Computed values

When Ir$_2$PtNi [I$\bar{4}$m2] is calculated with HSE06, the electronic DOS in a window of about ±0.2 eV centered on the Fermi energy is 0.830 states/eV per atom and the mean magnitude of the group velocity on the Fermi surface is 4.588 10⁵ m/s.
When Pt3Cd [P-6m2] is calculated with WC, the electronic DOS in a window of about ±0.2 eV centered on the Fermi energy is 1.096 states/eV per atom and the mean magnitude of the group velocity on the Fermi surface is 3.708 10⁵ m/s.
We ran r2SCAN on CaPtCu$_2$ [R3m] and found that its electronic DOS in a window of about ±0.2 eV centered on the Fermi energy is 0.352 states/eV per atom and its mean magnitude of the group velocity on the Fermi surface is 6.794 10⁵ m/s.
We ran r2SCAN on Mo$_6$PtIr [Pm$\bar{3}$] and found that its electronic DOS in a window of about ±0.2 eV centered on the Fermi energy is 1.214 states/eV per atom.
We ran r2SCAN-L on Zr2TiAu [P4/mmm] (+1.6% biaxial strain in the (100) plane) and found that its electronic DOS in a window of about ±0.2 eV centered on the Fermi energy is 0.921 states/eV per atom, its E(ε) − E(0) is 4.788 meV per atom and its ⟨σ$_∥$⟩ (tension positive) is 2.835 GPa.
When HfNbV$_2$N$_4$ [P3m1] is calculated with PBEsol (remark: doubtful: the average over energy may be far from the value at the Fermi level itself, and can even change the other way), the electronic DOS in a window of about ±0.2 eV centered on the Fermi energy is 0.306 states/eV per atom.
We ran HSEsol on TaW$_2$Ru [F$\bar{4}$3m] and found that its electronic DOS in a window of about ±0.2 eV centered on the Fermi energy is 0.526 states/eV per atom and its mean magnitude of the group velocity on the Fermi surface is 4.824 10⁵ m/s.
When Sc$_6$Ga$_2$N [Fm$\bar{3}$m] (+1% (001) biaxial strain) is calculated with SCAN, the electronic DOS in a window of about ±0.2 eV centered on the Fermi energy is 0.912 states/eV per atom.